Calculated properties

With r²SCAN, we obtain for crystalline AlMo on amorphous Al2O3 with 4.5 O/nm² between them (remark: a learned potential made the glass; this method failed its lab check) a metal gate effective work function of 3.889 eV.
Calculations on crystalline Rh on a-Al2O3 with r²SCAN (remark: a learned potential made the glass; this method failed its lab check) yield a metal gate effective work function of 5.051 eV.
With r²SCAN, we obtain for crystalline HfN on a-Al2O3, with 7 O/nm² at the interface (remark: a learned potential made the glass; this method failed its lab check) a metal gate effective work function of 4.518 eV.
With r²SCAN, we obtain for crystalline W3Mo on a-ZrO2, with 4.5 O/nm² at the interface (remark: a learned potential made the glass; this method failed its lab check) a metal gate effective work function of 4.087 eV.
Calculations on Zr3Pd on a-HfO2 with r²SCAN (remark: a learned potential made the glass; this method failed a lab check: effective work function on HfO₂) yield a metal gate effective work function of 3.491 eV.
Calculations on largely disordered Pb3Cd on a-Al2O3, with 2 O/nm² at the interface with r²SCAN (remark: a learned potential made the glass; this method failed its lab check) yield a metal gate effective work function of 4.958 eV.
With r²SCAN, we obtain for In3Hf on a-HfSiO4 (remark: a learned potential made the glass; this method failed a lab check: effective work function on HfO₂) a metal gate effective work function of 4.269 eV.
With r²SCAN, we obtain for Bi3W on a-Al2O3 (remark: a learned potential made the glass; this method failed a lab check: effective work function on HfO₂) a metal gate effective work function of 4.249 eV.
With r²SCAN, we obtain for PbTa on a-HfO2 (remark: a learned potential made the glass; this method failed a lab check: effective work function on HfO₂) a metal gate effective work function of 4.342 eV.
Calculations on largely disordered Re3Ca on a-HfSiO4 with r²SCAN (remark: a learned potential made the glass; this method failed its lab check) yield a metal gate effective work function of 3.733 eV.
Calculations on Os3W on a-SiO2 with r²SCAN (remark: a learned potential made the glass) yield a metal gate effective work function of 4.510 eV, a metal work function after separation from the dielectric of 4.790 eV and an unrelaxed work of separation of 1.143 J/m2.
Calculations on largely disordered Zn3W on a-ZrO2, with 2 O/nm² at the interface with r²SCAN (remark: a learned potential made the glass; this method failed its lab check) yield a metal gate effective work function of 4.117 eV.
Calculations on crystalline Ag on a-ZrO2, with 7 O/nm² at the interface with r²SCAN (remark: a learned potential made the glass; this method failed its lab check) yield a metal gate effective work function of 6.304 eV.
Calculations on MnTi on a-Al2O3 with r²SCAN (remark: a learned potential made the glass; this method failed a lab check: effective work function on HfO₂) yield a metal gate effective work function of 3.620 eV.
Calculations on crystalline NbTc on amorphous ZrO2 with 7 O/nm² between them with r²SCAN (remark: a learned potential made the glass; this method failed its lab check) yield a metal gate effective work function of 4.231 eV.
Calculations on crystalline MoTaC2 on a-Al2O3 with r²SCAN (remark: a learned potential made the glass; this method failed its lab check) yield a metal gate effective work function of 4.245 eV.